First-principles data

aqueous [Cr(NO3)2(H2O)4]⁺, octahedral, quartet, ligand bound by 2 O; ligand, in any protonation state: nitrate by ωB97M-V/SMD//B3LYP-D4 with no outer waters → intrinsic atomic orbital partial charge on chromium 1.57 e, IAO fragment charge averaged over the NO3 ligands -0.66 e, average net charge per water ligand from IAO population analysis 0.19 e, IAO partial charge of the most positively charged hydrogen atom 0.453 e, Nα − Nβ on Cr 2.94